Calculated properties

r²SCAN+rVV10 run on Zn3Ga8O3N8HF (Pmn21), (010) surface finished: IE (semilocal DFT) = 8.04 eV, semilocal EA = 6.45 eV
r²SCAN run on pyrochlore La2Hf2O7 (Fd-3m), (211) surface, against: GaAs (remark: a learned potential puts a cut that couldn't be used 0.46 J/m² lower) finished: IE (semilocal DFT) = 5.62 eV, semilocal EA = 0.86 eV
r²SCAN+rVV10 run on (100) Ga(OH)2F surface (#19), atoms: as cut, against: InP finished: IE (semilocal DFT) = 9.00 eV, semilocal EA = 4.23 eV
r²SCAN run on (010) K2MgO2 surface (#72) finished: IE (semilocal DFT) = 3.00 eV, semilocal EA = -0.34 eV
r²SCAN+rVV10 run on (010) RuOsS4 surface (#14), against: TiO2 finished: IE (semilocal DFT) = 5.25 eV, semilocal EA = 4.87 eV
r²SCAN+rVV10 run on (001) Sr4ScAlO6Cl2 surface (#51) finished: IE (semilocal DFT) = 6.06 eV, semilocal EA = 1.68 eV
r²SCAN+rVV10 run on (110) KInS2 surface (#140), against: water (remark: about 2.7 eV more on a face of like energy) finished: IE (semilocal DFT) = 3.83 eV, semilocal EA = 1.01 eV
r²SCAN+rVV10 run on La2O2(CO3) (#15), (31-2) surface plane finished: IE (semilocal DFT) = 5.61 eV, semilocal EA = 1.31 eV
r²SCAN run on RbSc3Ta2W2O16 (P2/c), (100) surface finished: IE (semilocal DFT) = 3.32 eV, semilocal EA = -0.55 eV
r²SCAN+rVV10 run on (001) LiIn2AsTe2 surface (#119), against: TiO2 finished: IE (semilocal DFT) = 4.41 eV, semilocal EA = 3.40 eV
r²SCAN+rVV10 run on (100) Tl2ReTc3O16 surface (#2) finished: IE (semilocal DFT) = 8.45 eV, semilocal EA = 6.30 eV
r²SCAN+rVV10 run on (100) TlYCl6 surface (#14) finished: IE (semilocal DFT) = 8.25 eV, semilocal EA = 6.39 eV
r²SCAN+rVV10 run on SrPr2Al2O7 (I4/mmm), (001) surface, against: Si (remark: 4f levels left out) finished: IE (semilocal DFT) = 4.43 eV, semilocal EA = 0.87 eV
r²SCAN+rVV10 run on In2(O2)F4 (C2/m), (100) surface finished: IE (semilocal DFT) = 7.61 eV, semilocal EA = 5.28 eV
r²SCAN+rVV10 run on NaGeSi2BO8 (P-1), (001) surface finished: IE (semilocal DFT) = 8.35 eV, semilocal EA = 3.27 eV
r²SCAN+rVV10 run on (101) Sn(SO4)F2 surface (#14) (remark: about 0.7 eV less on a face of like energy) finished: IE (semilocal DFT) = 10.91 eV, semilocal EA = 6.22 eV